First-principles data

DFT (r2SCAN) gives SnMnTl₂Te₄ [I4̄2m, No. 121] a magnetization M of 0.00 Bohr magnetons per atom.
DFT (PBEsol) predicts that InGa4Al2Sb7 [R3m] (-1.5% biaxial strain in the (0001) plane) has an energy relative to the unstrained structure of 4.872 meV per atom and a mean in-plane stress (negative in compression) of -1.740 GPa.
MACE-MPA-0 (machine-learned potential) predicts that InSr₄Si₃ [Pmm2, No. 25] (remark: without LO-TO splitting) has a maximum zone-center phonon frequency (no LO-TO splitting) of 273 cm⁻¹.
RPA@r2SCAN predicts that W₄Nb₂TaMo [C2/m, No. 12] has an E_form of -0.08 eV/atom.
DFT (PBEsol) predicts that ordered Mg₀.₅Cd₀.₅GeP₁.₅As₀.₅ [P1, No. 1] has a computed band-gap energy of 1.05 eV.
SCAN gives FeRhNi4 [Amm2] an average DOS within approximately ±0.2 eV of the Fermi level of 0.664 states/eV per atom, a spin polarization near E_F of -63.51 % and a largest local spin magnetic moment μ_spin of 3.143 μ_B.
DFT (r2SCAN) gives Mo₆WTa₂ [C2/m, No. 12] (+2% uniaxial strain along [001]) a computed band-gap energy of 0.00 eV.
DFT (r2SCAN) gives Ga₅Y₄La [P4/mmm, No. 123] a ρ_calc of 5.977 g/cm3, a mean nearest-neighbour (NN) spacing of 3.101 angstrom, a unit-cell edge length a of 3.600 angstrom, a unit-cell parameter c of 18.07 angstrom and an average distance from the Ga site to the atoms in its nearest-neighbour shell of 3.214 angstrom.
HISS gives Au₈Mo [I4/mmm, No. 139] (on the lattice of MoIr8) a computed band-gap energy of 0.00 eV.
r2SCAN+SOC gives ordered Ba₂Ir₂GaSi₀.₅Ge₀.₅ [I4mm, No. 107] an average DOS within approximately ±0.4 eV of the Fermi level of 0.537 states/eV per atom.
DFT (PBEsol) predicts that AlFeCuTi [F4̄3m, No. 216] has a bulk elastic modulus of 175 GPa.
optB88-vdW predicts that HgCd₂O₃ [C2/m, No. 12] (remark: doubtful: it includes the strain energy of another functional's geometry) has an E_form of -1.10 eV/atom.